Simulation summary

Calculations on Pb-site Nb (Nb_{Pb}) in ordered PbZr0.5Ti0.5O3 (R3m) (site 3a, first coordination shell 9 × O, average site–O distance 2.77 Å) with HSE06 hybrid DFT yield a distance from the Nb atom to its nearest neighbour, O (charge +3) of 1.88 Å, a displacement of the Nb atom from the lattice site (charge +3) of 0.80 Å, a distance from the Nb atom to its nearest neighbour, O (charge +2) of 1.97 Å, a displacement of the Nb atom from the lattice site (charge +2) of 0.96 Å, a distance from the Nb atom to its nearest neighbour, O (charge +1) of 2.06 Å and a displacement of the Nb atom from the lattice site (charge +1) of 0.93 Å.